Computed values

With DFT-PBEsol, we obtain for NbTiO₄ [P2₁/c] a d_min(Nb–any atom) of 1.999 Å.